Calculated properties

Crystal  Space group  System  Method  Remark  Result
W-Pt-Cd compound WPtCd  P4/nmm, #129  -  r2SCAN  -  formation enthalpy -0.2 eV per atom
stannite Cu2HgSe4Sn  I-42m, #121  -  PET-OMat-S (machine-learned potential)  -  min. optical phonon freq. at Γ (imag. as negative) 36.62 cm-1
Ge3Se3SnTe  Pm, #6  -  LDA  doubtful: it includes the strain energy of another functional's geometry  formation enthalpy -0.2 eV per atom
lanthanum copper aluminum silicide (LaCuAlSi2)  I4mm, #107  -  rVV10  -  formation enthalpy -0.4 eV per atom
TiV2RuN4  P-3m1  -  r2SCAN  -  formation enthalpy -0.9 eV per atom
W-Cu-Pd compound W2CuPd3  Pmm2, #25  at the lattice parameters of W2PtPd3  r2SCAN  -  min. optical phonon freq. at Γ (imag. as negative) 66.03 cm-1
spinel zinc gallate  -  external pressure of 3 GPa  PBEsol  -  calculated direct gap Eg,dir 2.773 eV
Ti2NbV2Fe  C2/m  -4.5% biaxial strain in the (100) plane, other dimensions held  PET-OMat-S (machine-learned potential)  without LO-TO splitting  maximum zone-center phonon frequency (no LO-TO splitting) 446 cm-1
Mg2PSb3Si2  C2, #5  -  r2SCAN  -  formation enthalpy -0.2 eV per atom
CsHF  C2/m  -1.5% uniaxial strain along [100]  HSE06  -  calculated direct gap Eg,dir 7.291 eV
As3Ga5PSb  R3m, #160  +2.25% uniaxial deformation along [11-20]  HSE06  -  calculated E_gap 0.3 eV
O12SbSn2Ta3  P1, #1  -  vdW-DF-cx  -  electron band mass 0.80 m0
BCuHgS4Zn  I-4, #82  -  r2SCAN  doubtful: the cell and its end members may not have kept one structure  alloy formation enthalpy from the I-4 parent compounds CuHg2BS4 and CuZn2BS4 -11.99 meV/atom
Ir3Ni  R-3m  -  r2SCAN  doubtful; without LO-TO splitting  maximum zone-center phonon frequency (no LO-TO splitting) 263 cm-1
CaMgZn2Al  I-4m2  -1.5% biaxial strain in the (001) plane  r2SCAN+D3(BJ)-ATM  -  density of states N(E) averaged over approximately EF ± 0.2 eV 0.466 states/eV per atom; mean in-plane stress σ∥ (positive = tensile) -1.406 GPa
Si10GeC  Cm  -  PBEsol  -  bulk elastic modulus 97 GPa